Calculated properties

DFT (PBE) run on SnGe2Si3N8 (space group Pm), -1% uniaxial deformation along [001] finished: a = 7.931 Å, unit-cell edge length b = 3.071 Å, c = 7.989 Å, theoretical density = 4.488 g/cm^3, mean nearest-neighbor separation = 1.784 Å, shortest Ge nearest-neighbour distance = 1.822 Å